DFT results

r2SCAN+D3(BJ) gives Te_Se (6-fold site) in Ca₂Al₂Se₅ (space group No. 164) (1 in 20) a unit-cell edge length a of 4.018 Å, a c lattice constant of 16.71 Å, a ⟨d⟩ from the doped site to its 6 NNs of 3.008 Å and a relative variation of the volume per atom of 1.314 %.